PET-OMat-S (machine-learned potential) run on In2PAs (space group P-4m2, tetragonal), +0.75% biaxial strain in the (001) plane finished: energy relative to the unstrained cell = 0.738 meV/atom, mean in-plane stress, positive in tension = 0.557 GPa
PET-MAD-S 1.6 (machine-learned potential) run on LaNi2P2 (lanthanum nickel phosphide) (space group I4/mmm, tetragonal), +1% uniaxial strain along [110] (remark: doubtful: it relaxed to a cell whose proportions differ from the given one's by over 8%) finished: energy relative to the unstrained cell = 0.643 meV/atom, uniaxial stress, positive in tension = 1.348 GPa
PET-OMat-S (machine-learned potential) run on Cd2SeTe (space group P3m1, trigonal), +3% biaxial strain in the (0001) plane, other dimensions held finished: energy relative to the unstrained cell = 15.17 meV/atom, mean in-plane stress, positive in tension = 2.311 GPa
PBEsol run on AlNbAs2Br2, two-dimensional crystal, +0.8% biaxial strain in its plane finished: energy relative to the unstrained cell = 0.478 meV/atom, mean in-plane stress, positive in tension = 0.352 N/m
PBE run on Ga3AsSb2 (space group I-4m2, tetragonal), +2.4% uniaxial strain along [001] finished: energy relative to the unstrained cell = 2.907 meV/atom, uniaxial stress, positive in tension = 1.466 GPa
PBEsol run on Zn2BiNbN4 (space group Pm), +1.5% biaxial strain in the (010) plane finished: energy relative to the unstrained cell = 3.936 meV/atom, mean in-plane stress, positive in tension = 3.395 GPa
PET-OMat-S (machine-learned potential) run on PbGeC2 (space group P-4m2, tetragonal), +2% uniaxial strain along [110], other dimensions held finished: energy relative to the unstrained cell = 3.852 meV/atom, uniaxial stress, positive in tension = 3.974 GPa
PET-OMat-S+D3(BJ) (machine-learned potential) run on rock salt magnesium selenide (space group Fm-3m, cubic), -0.75% uniaxial strain along [110] finished: energy relative to the unstrained cell = 0.416 meV/atom, uniaxial stress, positive in tension = -0.865 GPa
rev-vdW-DF2 run on GeSb2SeTe3 (space group R3m), +0.8% biaxial strain in the (0001) plane finished: energy relative to the unstrained cell = 0.855 meV/atom, mean in-plane stress, positive in tension = 0.563 GPa
LDA run on Ag2ZnGeS4 (space group I-4, tetragonal), +1.5% biaxial strain in the (001) plane, other dimensions held finished: energy relative to the unstrained cell = 4.211 meV/atom, mean in-plane stress, positive in tension = 2.446 GPa
r2SCAN run on Cd3BeS3Se (space group R3m, rhombohedral), +3% shear strain between [1-100] and [11-20] finished: energy relative to the unstrained cell = 1.702 meV/atom, shear stress = 0.785 GPa
rigid-ion Morse (force field) run on NiO (space group Fm-3m), +1% biaxial strain in the (001) plane (remark: not the ground state) finished: energy relative to the unstrained cell = 2.095 meV/atom, mean in-plane stress, positive in tension = 3.552 GPa
PBEsol+D3(BJ) run on chalcopyrite CGSe, +1% uniaxial strain along [001] finished: energy relative to the unstrained cell = 0.337 meV/atom, uniaxial stress, positive in tension = 0.500 GPa
MACE-MPA-0 (machine-learned potential) run on LaYCu2Sb4 (lanthanum yttrium copper antimonide) (space group P4mm, tetragonal), -2.4% uniaxial strain along [100] finished: energy relative to the unstrained cell = 3.791 meV/atom, uniaxial stress, positive in tension = -2.098 GPa
PBEsol+D3 run on Zn2PBr, two-dimensional crystal, +1.5% uniaxial strain along a shortest lattice vector, other dimensions held finished: energy relative to the unstrained cell = 1.693 meV/atom, uniaxial stress, positive in tension = 1.049 N/m
PET-MAD-S 1.6+D3(BJ) (machine-learned potential) run on Li2Co3NbO8 (lithium cobalt niobium oxide) (space group R-3m, rhombohedral), -3% uniaxial strain along [1-100] finished: energy relative to the unstrained cell = 5.200 meV/atom, uniaxial stress, positive in tension = -5.823 GPa